First-principles data

formula	symmetry	functional	remark	alloy formation enthalpy from the R3 parent compounds LiIrBi₂O₆ and LiIrAs₂O₆ [meV/atom]
LiIrBiAsO₆	R3	DFT-LDA	doubtful: the cell and its end members may not have kept one structure	-55.32